Computed values

When LiFeNi2Sb2 (I-42d) is calculated with r2SCAN, the largest atom-resolved magnetic moment is 3.09 μ_B, the saturation magnetic polarisation Js is 0.37 T, the spin polarization ratio at the Fermi energy (absolute value) is 24 % and the energy gain of the FM state over the most stable alternative spin configuration is 49 meV per magnetic atom.